{"formula": "C54 titanium digermanide", "case": "(100)-oriented surface, d_slab = 5.0 Å", "xc": "DFT-PBEsol", "density of states within about 0.2 eV of the Fermi level [states/eV per atom]": 0.726}
{"formula": "TaHfSe4", "sg": "#10", "case": "two-dimensional (2D) nanosheet, 1L nanosheet", "xc": "PBE+D3(BJ)", "density of states within about 0.2 eV of the Fermi level [states/eV per atom]": 0.364}
{"formula": "Mo (molybdenum)", "sg": "#229", "case": "(001)-oriented surface, d_slab = 9.5 Å", "xc": "rSCAN", "density of states within about 0.2 eV of the Fermi level [states/eV per atom]": 0.913}
{"formula": "TaHfC2", "sg": "#123", "case": "(110)-oriented surface, d_slab = 4.5 Å", "xc": "DFT-PBEsol", "density of states within about 0.2 eV of the Fermi level [states/eV per atom]": 0.288}
{"formula": "hcp elemental lead", "sg": "#194", "case": "(0001)-oriented surface, d_slab = 8.7 Å", "xc": "DFT-r2SCAN", "density of states within about 0.2 eV of the Fermi level [states/eV per atom]": 0.843}
{"formula": "AuScGe", "sg": "#186", "xc": "DFT-PBE", "remark": "doubtful", "density of states within about 0.2 eV of the Fermi level [states/eV per atom]": 0.181}
{"formula": "aurostibite (gold diantimonide)", "case": "(001)-oriented surface, d_slab = 6.7 Å", "xc": "PBE+D4", "density of states within about 0.2 eV of the Fermi level [states/eV per atom]": 0.617}
{"formula": "rock-salt lutetium monosulfide", "sg": "#225", "case": "(110)-oriented surface, d_slab = 5.6 Å", "xc": "DFT-PBE", "remark": "doubtful", "density of states within about 0.2 eV of the Fermi level [states/eV per atom]": 0.683}
{"formula": "GaSnTe2", "sg": "P4/mmm", "case": "(110) surface, 9.1 Å film", "xc": "rev-vdW-DF2", "density of states within about 0.2 eV of the Fermi level [states/eV per atom]": 0.406}
{"formula": "PtCu2", "sg": "Immm", "xc": "DFT-PBE", "density of states within about 0.2 eV of the Fermi level [states/eV per atom]": 0.418, "mean Fermi velocity [10⁵ m/s]": 6.318}
{"formula": "WGeSi", "sg": "I4mm", "case": "(100) surface, 11.4 Å film", "xc": "DFT-PBEsol", "density of states within about 0.2 eV of the Fermi level [states/eV per atom]": 0.525}
{"formula": "CrN (chromium(III) nitride)", "sg": "#187", "case": "(11-20)-oriented surface, d_slab = 7.9 Å", "xc": "DFT-PBEsol", "remark": "doubtful", "density of states within about 0.2 eV of the Fermi level [states/eV per atom]": 1.011}
{"formula": "CoRuSi2", "sg": "#4", "xc": "DFT (LDA)", "density of states within about 0.2 eV of the Fermi level [states/eV per atom]": 0.788, "largest spin moment on one atom [μB]": 0.000}
{"formula": "TiCrSb2", "sg": "P-3m1", "case": "(11-20) surface, 8.1 Å film", "xc": "DFT-r2SCAN", "density of states within about 0.2 eV of the Fermi level [states/eV per atom]": 0.434, "spin polarisation near the Fermi level [%]": 12.78, "largest spin moment on one atom [μB]": 3.717}
{"formula": "D022 NbNi3", "case": "(100)-oriented surface, d_slab = 3.6 Å", "xc": "DFT-PBEsol", "density of states within about 0.2 eV of the Fermi level [states/eV per atom]": 1.567}
{"formula": "Ni2CoSi6", "sg": "#71", "xc": "r2SCAN+rVV10", "density of states within about 0.2 eV of the Fermi level [states/eV per atom]": 0.125}